Simulation summary

triclinic HgC4F6 (P-1, No. 2), (1-21) face by r²SCAN+rVV10 → surface energy γ 0.19 J/m2
orthorhombic Sr3Rh2 (Cmmm, No. 65) by r²SCAN, from the Fermi surface → ⟨ωp⟩ 2.61 eV
tetragonal Zr3Te (I-4, No. 82) by r²SCAN → resistivity × mean free path (ρλ) 44.4 10⁻¹⁶ Ω m², ρ × λ (best axis) 40.8 10⁻¹⁶ Ω m², product of bulk resistivity and mean free path along the least favourable axis 53.6 10⁻¹⁶ Ω m², current spin polarisation (positive for majority spin) 0.00 %
brizziite (sodium antimonate) by r²SCAN → κL along the highest-κ direction at 300 K (r2SCAN, BTE) 11.99 W/(m·K)